Simulation summary

In8AsPSb6 in Imm2 was studied in SevenNet-l3i5 (machine-learned potential), where its bulk elastic modulus equals 41 GPa.
Zn2InGa3O8 in Cm was studied in MACE-MPA-0+D3(BJ) (machine-learned potential), where its bulk elastic modulus equals 163 GPa.
Within PET-MAD-S 1.6 (machine-learned potential), Cu2In2SSe3 in #5 is found to have a bulk elastic modulus of 60 GPa.
Se in #152 was studied in PET-OMat-S+D3(BJ) (machine-learned potential), where its bulk elastic modulus equals 25 GPa. Measurements on it find a bulk modulus of 9.27 GPa (hexagonal, piston displacement).
HfZr2Ti5N4 in Amm2 was studied in PET-OMat-S (machine-learned potential), where its bulk elastic modulus equals 185 GPa.
Within PET-MAD-S 1.6 (machine-learned potential), La3Ag3AuSn4 in #8 is found to have a bulk elastic modulus of 64 GPa.
Within MACE-MPA-0+D3(BJ) (machine-learned potential), Ga6As2Sb3P in #8 is found to have a bulk elastic modulus of 65 GPa.
Sb4SeS3I4 in #6 was studied in SevenNet-0+D3(BJ) (machine-learned potential), where its bulk elastic modulus equals 21 GPa.
Cs2LiGaH6 in P-3m1 was studied in PBEsol, where its bulk elastic modulus equals 21 GPa.
ordered InP0.8As0.2 in #160 was studied in PBE, where its bulk elastic modulus equals 57 GPa.
rock-salt YSb in #225 was studied in MACE-MPA-0 (machine-learned potential), where its bulk elastic modulus equals 58 GPa. When it is measured, the bulk modulus is 58 GPa.
Within PBEsol, Al in I4/mmm is found to have a bulk elastic modulus of 82 GPa. Experimentally, Al (phase not stated) has a bulk modulus of 78.6 GPa (140 K).
Within PET-OMat-S (machine-learned potential), PtPdSi2 in #31 is found to have a bulk elastic modulus of 158 GPa.
In2TeSe in P4/mmm was studied in r²SCAN, where its bulk elastic modulus equals 50 GPa.
HfCoNiSi2 in #119 was studied in MACE-MPA-0 (machine-learned potential), where its bulk elastic modulus equals 173 GPa.
Within PBEsol, In2AlP2As in #156 is found to have a bulk elastic modulus of 69 GPa.
Within MACE-MPA-0+D3(BJ) (machine-learned potential), Al4GeO8 in C2/m is found to have a bulk elastic modulus of 172 GPa.
Zn2NCl in R3m was studied in PET-OMat-S+D3(BJ) (machine-learned potential), where its bulk elastic modulus equals 47 GPa.
Fe3Ni in Fm-3m was studied in PET-OMat-S (machine-learned potential), where its bulk elastic modulus equals 160 GPa.
In3GaSbP3 in #38 was studied in PBEsol, where its bulk elastic modulus equals 63 GPa.
Within MACE-MPA-0 (machine-learned potential), Ti3SnO8 in #21 is found to have a bulk elastic modulus of 170 GPa.
Within PBEsol, zinc-blende GaP in #216 is found to have a bulk elastic modulus of 85 GPa. When GaP (F-43m) is measured, the bulk modulus is 88.3 GPa.
Hf3C2N in #139 was studied in MACE-MPA-0 (machine-learned potential), where its bulk elastic modulus equals 296 GPa.
MgZnAl4O8 in F-43m was studied in PBEsol, where its bulk elastic modulus equals 197 GPa.
Within PET-MAD-S 1.6 (machine-learned potential), Cs2PbGeI6 in P4/m is found to have a bulk elastic modulus of 17 GPa.
Al4B4N4AsP3 in P-6m2 was studied in PBE+D3(BJ), where its bulk elastic modulus equals 83 GPa.
Within PBE, Hf2SnSiO8 in #119 is found to have a bulk elastic modulus of 197 GPa.
Within r²SCAN, InAlAsSb in #6 is found to have a bulk elastic modulus of 56 GPa.
Within PET-OMat-S (machine-learned potential), Ta2WMo3C3N3 in #157 is found to have a bulk elastic modulus of 330 GPa.
Within PET-MAD-S 1.6 (machine-learned potential), Sc3AlInN5 in #8 is found to have a bulk elastic modulus of 203 GPa.
Within MACE-MPA-0 (machine-learned potential), ZnCdIn4O8 in #216 is found to have a bulk elastic modulus of 130 GPa.
Within PET-OMAD-S (machine-learned potential), ZnSiN2 in R3m is found to have a bulk elastic modulus of 182 GPa.